First-principles data

## monoclinic MgPb2I6 (C2/m), uniaxial strain ε = +1.5% along [010]
r2SCAN+D3(BJ) results
remark: without LO-TO splitting
highest optical phonon frequency at Γ: 211 cm^-1